Calculated properties

formula	symmetry	system	functional	remark	result
Ni3Pd4TiGe4	No. 111	-	HSE06	-	theoretical E_gap 0.00 eV
Zn6MgSe5Te2	No. 160	neutral Se vacancy (V_Se) (site 1 of 5), supercell of 42 atoms	LDA	-	theoretical width of the largest electronic gap close to EF 0.209 eV; theoretical E_gap (HOMO-LUMO) 0.209 eV
ScCoTiSi2	C2/m	neutral Sc-on-Ti antisite, 30-atom cell	r2SCAN	-	average DOS within approximately ±0.4 eV of the Fermi level 0.589 states/eV per atom
AlZr2N	No. 166	(11-20) surface plane, 4.8 Å thin film	HSE06	-	vacuum work function 3.38 eV
ZnFe4Hf5	No. 123	-	PBEsol	-	a 3.112 Å; unit cell dimension c 15.87 Å; theoretical density 12.77 g/cc; mean distance to the closest neighbouring atom 2.697 Å; smallest interatomic separation 2.681 Å
AlPt2Y	No. 166	-	SevenNet-l3i5 (machine-learned potential)	without LO-TO splitting	ω_max(Γ) 310 1/cm
Zn2CaRb2Se4	No. 12	neutral Ca vacancy (V_Ca), 36 atoms per supercell, pure elements as reference	PET-OMat-S (machine-learned potential)	-	formation energy 5.72 eV
Bi3ScS6	No. 148	-	LDA	-	bulk elastic modulus 61 GPa
BiSn3Cu4	No. 25	Pb substitutional on Bi (Pb_Bi), 1 out of 4	N12	doubtful: it includes the strain energy of another functional's geometry	energy of substitution 0.21 eV
Al6Ge5	No. 167	Sn substitutional on Al (Sn_Al), 1 out of 24	r2SCAN	-	energy of substitution 1.08 eV
Mo6Ta	No. 148	(11-20) surface plane, 11.8 Å thin film	HSE06	-	vacuum work function 4.23 eV
RhKCs2Cl6	No. 225	-	DD-r2SCANH	-	theoretical width of the largest electronic gap close to EF 5.395 eV; theoretical E_gap (HOMO-LUMO) 5.395 eV
Cu6Ni6La	No. 12	Co substitutional on Ni (Co_Ni) (12-fold site), 1 out of 12	LDA	-	average DOS within approximately ±0.4 eV of the Fermi level 0.904 states/eV per atom; spin polarization around the Fermi energy -12.48 %; largest local spin magnetic moment μ_spin 1.063 Bohr magnetons
Al4Ir5W	No. 123	(110) surface plane, 6.2 Å thin film	HSE06	-	vacuum work function 4.95 eV
Bi7La3	-	(010) slab, about 13 Å thick, with arsenic in place of the outermost bismuth	PBEsol	-	average DOS within approximately ±0.2 eV of the Fermi level 0.531 states/eV per atom
LuO2	No. 12	Ca substitutional on Lu (Ca_Lu), 1 out of 8	r2SCAN	-	total spin magnetic moment of the cell 1 Bohr magnetons; largest local spin magnetic moment μ_spin 0.104 Bohr magnetons